Br3 Li2 Rb1 (Cmc21)
functional: r2SCAN+rVV10
atomic volume: 30.4 Å3/atom

Bi2 Br7 Cs1 (P-1)
functional: HSEsol
atomic volume: 36.6 Å3/atom

Ce2Si3 (Cmcm)
functional: DFT-PBE
atomic volume: 21.2 Å3/atom

Pd7Pt (Fm-3m)
functional: DFT-PBE
atomic volume: 15.4 Å3/atom

LiTiFeH6 (F-43m)
functional: DFT-r2SCAN
atomic volume: 6.4 Å3/atom

LiCdI3 (P3m1)
functional: HSE06+D3
atomic volume: 32.5 Å3/atom

Be1 Mo1 Ni1 (Cmcm)
functional: DFT-r2SCAN
atomic volume: 11.1 Å3/atom

MgCdB2O5 (Pc)
functional: r2SCANh
atomic volume: 10.2 Å3/atom